PdTeBr2 (P-1, triclinic)
functional: r2SCAN + SOC
valence-band spin splitting: 0.00 meV
valence-band spin-splitting coefficient α: 0.00 eV Å
conduction-band spin splitting Δc: 0.00 meV
conduction-band spin-splitting constant α: 0.00 eV Å

RbLi2TaSe4 (Ama2, orthorhombic)
functional: r2SCAN+rVV10
mean Bader charge on rubidium atoms: 0.86 e
mean Bader charge on lithium atoms: 0.87 e
mean Bader charge on tantalum atoms: 1.76 e
mean Bader charge on selenium atoms: -1.09 e

Sc2WB6 (P6/mmm, hexagonal)
functional: DFT-r2SCAN
lightness in the CIE L*a*b* color space: 77
redness (a*): 2
CIELAB b*: 4
chroma C*: 5

Pd2SnTe (P-6m2, hexagonal)
functional: DFT-r2SCAN
density of states at the Fermi level with spin-orbit coupling: 0.33 per eV per atom

Cs2Li2GeO4 (P-1, triclinic)
functional: DFT-HSE06
calculated Eg: 5.32 eV

K3Na3FeCl8 (C2/m, monoclinic)
functional: r2SCAN+U+rVV10 shifted to the HSE06 gap
n(0): 1.60
electronic part of the relative permittivity (εel): 2.55
RI at 589 nm: 1.62
zero-frequency electronic birefringence Δn(0): 0.008
Δn(589 nm): 0.009
Abbe value: 44

Ca2ZrPt7P3 (I-4m2, tetragonal)
functional: DFT-r2SCAN
interband ε2 at 0.5 eV: 25
interband ε2 at 0.75 eV: 27
interband ε2 at 1 eV: 33
interband ε2 at 1.25 eV: 29
interband ε2 at 1.5 eV: 32
interband ε2 at 2 eV: 19

YFe (R-3m, rhombohedral)
functional: r2SCAN + SOC
spin magnetization: 0.39 T

La2Ni4PtGe3 (P-4m2)
functional: DFT-r2SCAN
density of states at the Fermi level with spin-orbit coupling: 0.71 per eV per atom

Co2Ni2Pt5 (C2/m)
functional: DFT-r2SCAN
Co 3d PDOS per atom integrated over occupied states: 7.6
band center ε_3d − EF of occupied Co states: -2.81 eV
Ni 3d PDOS per atom integrated over occupied states: 8.7
band center ε_3d − EF of occupied Ni states: -2.09 eV
Pt 5d PDOS per atom integrated over occupied states: 9.0
band center ε_5d − EF of occupied Pt states: -3.74 eV

Zr4Cu3As8 (P-4m2)
functional: DFT-r2SCAN
K0: 117 GPa

NH4Au(SCN)2 (C2/c, monoclinic)
functional: r2SCAN + SOC
valence-band spin splitting: 0.00 meV
valence-band spin-splitting coefficient α: 0.00 eV Å
conduction-band spin splitting Δc: 0.00 meV
conduction-band spin-splitting constant α: 0.00 eV Å